[DFT-PBE] Zn4Hg5S3Te6 (space group P1): excess enthalpy over a mechanical mixture of P3m1 Hg3STe2 and P3m1 Zn3STe2 = 10.76 meV/atom